First-principles data

Compound  Symmetry  System  Method  Remark  Result  measured
GaAl3S4Se2  Cm  -  PET-OMat-S (machine-learned potential)  -  VRH shear modulus G 21.28 GPa; Hill-averaged Young's modulus 50.71 GPa; frequency of the highest optical mode at Γ in the computed cell 472.5 cm⁻¹; ΔE_mix vs. I41md Ga2S2Se and I41md Al2S2Se 0.632 meV per atom; νH 0.192; longitudinal sound velocity vl (polycrystalline) 4.411 km s⁻¹  -
In2Al4P5As  P3m1  neutral P vacancy (site 5 of 5), 48-atom cell, from the pure elements  r2SCAN+D3(BJ)  doubtful  energy of formation 2.87 eV  -
VMoTiO6 (100)  P42nm  4.7 Å thick layer  HISS  doubtful: this k-mesh is coarse for a metal  workfunction 5.39 eV  -
bcc tantalum metal  -  Re_Ta, 1 of 32 replaced  r2SCAN  -  lattice constant a 3.298 Å; avg. dopant–NN distance (8 neighbors) 2.789 Å; change in average atomic volume -0.714 %  -
Y2ZrAs3  I4/mmm  (110) surface, 8.4 Å film  r2SCAN+D3(BJ)  -  workfunction 3.47 eV  -
InPdPtLa  P-6m2  Ni_Pt, 1 of 8 replaced  MS1  -  density of electronic states g(E) within roughly 0.4 eV on either side of the Fermi level 0.483 states/eV per atom  -
FeInF3  Pm-3m  Pb_In, 1 of 8 replaced  HSE06  -  total spin magnetic moment of the cell 31.76 μ_B; highest spin magnetic moment among all atomic sites 3.751 μ_B  -
Ga2IrCr  Fm-3m  Rh_Ir, 1 of 8 replaced  r2SCAN  -  density of electronic states g(E) within roughly 0.4 eV on either side of the Fermi level 0.364 states/eV per atom; spin polarization around the Fermi energy 56.20 %; total spin magnetic moment of the cell 26.64 μ_B; highest spin magnetic moment among all atomic sites 3.383 μ_B  -
CoFe3  P4/nmm  -  SevenNet-l3i5 (machine-learned potential)  without LO-TO splitting  maximum zone-center phonon frequency (no LO-TO splitting) 281 cm⁻¹  -
ZnCo3 (11-20)  P-6m2  3.8 Å thick layer  r2SCAN  -  magnetic moment 1.42 μB per atom  -
PdTa2S4Se2  C2/m  -  rev-vdW-DF2  -  density of electronic states g(E) within roughly 0.4 eV on either side of the Fermi level 0.156 states/eV per atom  -
Ga4TeSeS2  Cm  -  r2SCAN+D3(BJ)  doubtful  electron band mass 0.21 m_0  -
Al3ScC3  P63/mmc  -  PBEsol  -  computed occupied-unoccupied gap 0.000 eV  -
NiP2  Pnnm  Co substituting for Ni, 1 in 8  PBEsol  -  density of electronic states g(E) within roughly 0.4 eV on either side of the Fermi level 0.212 states/eV per atom  -
LiSbS (010)  P21/m  10.9 Å thick layer  HSEsol  doubtful: the cells may differ in a second way, such as a distortion that only some of them made, so their differences needn't come from the stated change  computed band-gap energy 0.00 eV  -
molybdenum(VI) oxide-II  -  -  HSE12s  -  computed maximum gap around the Fermi energy 3.445 eV; computed occupied-unoccupied gap 3.445 eV  MoO3 (orthorhombic layer structure, Pbnm, Pnma): band gap 3.05 eV (298 K)